Simulation summary

## orthorhombic disilicon dinitride oxide [No. 36], chlorine-on-nitrogen substitution
DFT (r2SCAN) results
dNN(Cl–Si) at q = -2: 2.55 Å
Cl off-site displacement, q = -2: 2.26 Å

## elemental silicon, chlorine at an interstitial site
hybrid DFT (HSE06) results
dNN(Cl–Si) at q = +1: 2.10 Å